* U2LiCs3Se6 in C2/m: r²SCAN+rVV10 U-6d N(EF) per eV per U atom 0.060, U-5f N(EF) per eV per U atom 0.93, Se-4p N(EF) per eV per Se atom 0.043
* Nb11Ti in Cmmm: r2SCAN meta-GGA Ti-3d N(EF) per eV per Ti atom 1.96, Nb-4d N(EF) per eV per Nb atom 1.23
* V2MnFe in P4/mmm: r2SCAN meta-GGA V-3d N(EF) per eV per V atom 0.38, Mn-3d N(EF) per eV per Mn atom 0.22, Fe-3d N(EF) per eV per Fe atom 0.24
* ZnZr6As2 in P-62m: r2SCAN meta-GGA Zr-4d N(EF) per eV per Zr atom 0.73, Zn-3d N(EF) per eV per Zn atom 0.037, As-4s N(EF) per eV per As atom 0.007, As-4p N(EF) per eV per As atom 0.079
* CuMg15 in P-6m2: r2SCAN meta-GGA Cu-3d N(EF) per eV per Cu atom 0.061
* Sn2In6RhLa2 in P4/mmm: r2SCAN meta-GGA Sn-5p N(EF) per eV per Sn atom 0.35
* SnGa6Sr12 in Im-3: r2SCAN meta-GGA Sr-4d N(EF) per eV per Sr atom 0.59, Ga-4s N(EF) per eV per Ga atom 0.027, Ga-4p N(EF) per eV per Ga atom 1.06, Sn-5s N(EF) per eV per Sn atom 0.008, Sn-5p N(EF) per eV per Sn atom 0.19
* Sn2InMg9 in P4/mmm: r2SCAN meta-GGA In-5s N(EF) per eV per In atom 0.043, In-5p N(EF) per eV per In atom 0.66, Sn-5s N(EF) per eV per Sn atom 0.028, Sn-5p N(EF) per eV per Sn atom 0.37